Computed values

crystal; method; remark; result
the reaction Al(C2H5)I* → Al(C2H5)* + I* on Al/Cu-terminated η2-CuAl(001) (axes b < c < a); rev-vdW-DF2; the saddle has no imaginary mode on a rigid slab; "dTS(Al-I), breaking bond 3.38 Å; ΔZPE‡ (forward) -0.01 eV"
reaction Al(N(CH3)2)2I* → Al(N(CH3)2)2* + I* on Al/Cu-terminated θ-CuAl2(101); rev-vdW-DF2; -; "dTS(Al-I), breaking bond 3.50 Å; rigid-slab imaginary frequency at the first-order saddle point, given as a positive number 38 cm⁻¹; net Bader charge of the adsorbate at the transition state -0.65 e; ΔZPE‡ (forward) -0.03 eV"